barium hexafluorotitanate (R-3m, No. 166) was studied in r2SCAN meta-GGA, where its calculated band gap equals 5.05 eV. Within r²SCAN+rVV10, Ni2VSe4 (C2/m, No. 12) is found to have a density of 6.50 g/cm³, an energy above competing phases of 40 meV/atom, a cohesive energy of 4.21 eV/atom and a states at Fermi level of 0.58 per eV per atom. FeOBr (Pmmn) (transition: Néel) was studied in r²SCAN linear response, where its Curie-Weiss temperature by linear response equals -807 K. CsCo2ClF5 (Ima2, No. 46) was studied in r2SCAN meta-GGA, where its largest atomic moment equals 2.90 μB, its magnetisation equals 0.01 T, its size of the spin polarisation at Fermi level equals 2 % and its lead of parallel spins over the best other order equals -53 meV per magnetic atom. Within r2SCAN meta-GGA, LiTaSe2 (P-6m2, No. 187) is found to have a formation energy of -1.02 eV/atom. Mg2InSbTe2 (P3m1, No. 156) was studied in HSE06 hybrid DFT, where its calculated band gap equals 1.36 eV. vacancy-ordered double perovskite Cs2HfBr6 (Fm-3m) was studied in DFT (PBE), where its formation energy equals -1.70 eV/atom. In the lab, it shows a formation enthalpy of -1793 kJ/mol (298 K). beryllium sulfate (P3121, No. 152) was studied in HSE06 hybrid DFT, where its calculated least direct gap equals 9.21 eV. Within r2SCAN meta-GGA, Sr6NiZnSn (Immm, No. 71) is found to have a density of 3.94 g/cm³, a cohesive energy of 2.46 eV/atom and a states at Fermi level of 0.648 per eV per atom. Gd6FeBi2 (P-62m, No. 189) was studied in r2SCAN meta-GGA, where its bulk modulus equals 56 GPa. potassium tetrafluoroborate (F-43m, No. 216) was studied in HSE06 hybrid DFT, where its calculated band gap equals 8.90 eV. Within r²SCAN+U, Ni3Fe3O8 (Imm2, No. 44) is found to have a volume of 10.3 Å³/atom.